Formula; Space group; Theory; Excess enthalpy over a mechanical mixture of C2 Ti2GeSi3 and C2 Ta2GeSi3 [meV atom⁻¹]
TiTa3Ge2Si6; No. 5; r²SCAN; -5.310